- ordered ZnTe0.5S0.5 [Cm]: strained cells' levels (r²SCAN, without spin-orbit coupling) electron deformation potential 6.1 eV
- Nd4HgTe3 [Cmmm]: r²SCAN+rVV10 ΔHf -1.4 eV per atom
- ZrTi2Bi [P42/mmc]: r²SCAN+rVV10 maximum local magnetic moment 0.88 Bohr magnetons, magnetic polarization J 0.00 T, abs((N_↑ − N_↓)/(N_↑ + N_↓)) at EF 0.00 %, energetic preference for ferromagnetism over the lowest-lying alternative ordering -11 meV per magnetic atom
- La2ThSe5 [Pnma]: DFT-r2SCAN theoretical density 6.81 g/cc, decomposition energy (negative if stable) -39 meV atom⁻¹, cohesive energy of the solid 5.57 eV per atom
- InAlTe3 [Cc]: HSEsol high-frequency dielectric constant 7.97, lowest optical phonon frequency at Γ 38 1/cm, max. Gamma-point phonon frequency (incl. LO/TO splitting) 370 1/cm
- Ag2GeSeS2 [Cmc21]: DFT-r2SCAN volume 24 Å^3/atom
- MgZrN2 [P3m1], temperature: 300: Boltzmann equation in r²SCAN r²SCAN-calculated mean κph at 300 K 21.68 W/(m K), lattice thermal conductivity along the least conductive direction at 300 K (BTE, r2SCAN) 17.72 W/(m K), highest-to-lowest directional ratio of lattice thermal conductivity κl at 300 K obtained by solving the BTE with r2SCAN force constants 1.34, average phonon linewidth-to-frequency ratio at 300 K from the Boltzmann transport equation with r2SCAN 1.40 %, r2SCAN BTE coherent share of κ_lat at 300 K 0.89 %
- Cd2Sn2As3P [C2], temperature: 300: Boltzmann equation in PET-MAD, on a structure that the potential relaxed and DFT didn't MLIP-BTE ⟨κ_lat⟩ at 300 K 10.53 W/(m K), phonon thermal conductivity in the direction of highest conductivity at 300 K from Boltzmann transport calculations with an ML potential 11.46 W/(m K), LTC in the most thermally resistive direction at 300 K from the phonon Boltzmann equation with MLIP force constants 9.79 W/(m K), max/min LTC anisotropy at 300 K (MLIP-BTE) 1.17, MLIP-BTE average κ_lat at 300 K with no isotope scattering 10.71 W/(m K), mean relative phonon linewidth at 300 K (BTE, machine-learning potential) 1.43 %